DFT results

PbCdOCl<sub>2</sub> (space group No. 14) was studied in r2SCAN meta-GGA, where its ν of the strongest IR band equals 355 cm⁻¹, its integrated intensity of the strongest infrared absorption band equals 600 km/mol, its IR intensity summed over all modes equals 1795 km/mol and its maximum polar-mode LO frequency ω<sub>LO</sub> equals 505 cm⁻¹.
Within r2SCAN meta-GGA, anti-Ruddlesden-Popper Ca<sub>4</sub>P<sub>2</sub>O is found to have a ν of the strongest IR band of 176 cm⁻¹, an integrated intensity of the strongest infrared absorption band of 1473 km/mol, an IR intensity summed over all modes of 5079 km/mol and a maximum polar-mode LO frequency ω<sub>LO</sub> of 504 cm⁻¹.